According to PBEsol, Sc<sub>6</sub>Sb<sub>3</sub>AsSe<sub>2</sub> (space group C2/m) has a heat of formation of -1.30 eV atom⁻¹.

At the r²SCAN+SOC level, Au<sub>2</sub>CuSn<sub>3</sub> intermetallic (space group C2/m) (remark: doubtful: it includes the strain energy of another functional's geometry) shows a heat of formation of -0.10 eV atom⁻¹.

According to BEEF-vdW, the zirconium aluminum silicide Zr<sub>2</sub>AlSi<sub>2</sub> (space group Immm) (remark: doubtful: it includes the strain energy of another functional's geometry) has a heat of formation of -0.75 eV atom⁻¹.

At the PBEsol level, La<sub>3</sub>Al<sub>2</sub>Sn<sub>2</sub> intermetallic (space group Immm) shows a heat of formation of -0.66 eV atom⁻¹.

According to r²SCAN+D3(BJ), the tantalum sulfide TaS<sub>5</sub> (space group P2<sub>1</sub>/m) has a heat of formation of -0.64 eV atom⁻¹.

According to PBEsol, V2IrTe6 (space group C2/m) has a heat of formation of -0.25 eV atom⁻¹.

At the PBEsol+D3(BJ) level, a 2D form of Sb<sub>2</sub>SSeI<sub>2</sub> (space group Pm) (1 layer) (remark: doubtful: it includes the strain energy of another functional's geometry) shows a heat of formation of -0.36 eV atom⁻¹.

According to PBEsol, the indium aluminum arsenide In<sub>2</sub>AlAs<sub>3</sub> (space group C2) has a heat of formation of -0.27 eV atom⁻¹.

At the MACE-MPA-0 (machine-learned potential) level, ZrCoGa<sub>2</sub> intermetallic (space group Cmcm) shows a heat of formation of -0.55 eV atom⁻¹.

According to PET-OMat-S (machine-learned potential), Hf<sub>6</sub>CoPd<sub>2</sub> intermetallic (space group Amm2) has a heat of formation of -0.37 eV atom⁻¹.

According to optB88-vdW, ordered Ba<sub>0.25</sub>Sr<sub>0.75</sub>Ir (space group Pm) (remark: doubtful: it includes the strain energy of another functional's geometry) has a heat of formation of -0.30 eV atom⁻¹.

According to LDA, Cd4FeOSe4 (space group I-4) (remark: doubtful: it includes the strain energy of another functional's geometry) has a heat of formation of -0.48 eV atom⁻¹.